Calculated properties

compound  system  method  remark  segregation energy at the most stable site, relative to the most stable site in bulk Rh (negative = bound) [eV]
fcc Rh Σ3(112)[1-10] symmetric tilt GB with Cu solute  1.41 solute atoms/nm²  RPBE  the same calculation in r2SCAN missed its lab check  -0.12